Computed values

crystal & space group & system & method & remark & electronic DOS in a window of about ±0.4 eV centered on the Fermi energy [states/eV per atom] \\
\hline
ordered Sn0.2Ge0.2Si0.6 & R3m & In(Sn) defect (site 2 of 2), 1 out of 6 & revPBE & - & 0.086 \\
AuCu3Sn4 intermetallic & P-3m1 & - & PBEsol & - & 0.312 \\
211 MAX phase Zr2AlC & - & N(C) defect, 1 out of 8 & PBE & - & 0.376 \\
niobium tungsten sulfide (NbWS4) & P-6m2 & Ta(Nb) defect, x_Ta = 25% & PBE+D3(BJ) & - & 0.350 \\
tin cobalt oxide (SnCoO2) & R-3m & - & PBEsol & - & 0.303 \\
niobium tungsten molybdenum selenide (NbW2MoSe8) & P3m1 & Sb(W) defect (site 2 of 2), 1 out of 8 & r2SCAN+D3(BJ) & doubtful & 0.277 \\
tantalum tungsten molybdenum phosphide (TaWMo2P4) & Cm & - & revTPSS & - & 0.457 \\
YAg4In intermetallic & F-43m & V(In) (q = 0) defect, supercell size: 24 atoms & SCAN & doubtful & 0.353 \\
yttrium monoselenide (YSe) & Immm & - & r2SCAN & - & 0.453 \\
Ag2Ti2SiGe & Pmn21 & - & LDA & - & 0.747 \\
molybdenum mononitride (MoN) & P63/mmc & V(N) (q = 0) defect, supercell size: 32 atoms & PBE & - & 0.410 \\
Co3Al8 & C2/m & - & r2SCAN & - & 0.359 \\
TiHfCN & R3m & - & PBE & - & 0.288 \\
Hf5Ga3 intermetallic & P63/mcm & V(Hf) (q = 0) defect (15-fold site), supercell size: 32 atoms & PBE & doubtful: the average over energy may be far from the value at the Fermi level itself, and can even change the other way & 0.791 \\
niobium molybdenum selenide (NbMoSe4) & P-6m2 & - & rev-vdW-DF2 & - & 0.425 \\
Au2CuSn3 intermetallic & P-3m1 & - & PBEsol & - & 0.343 \\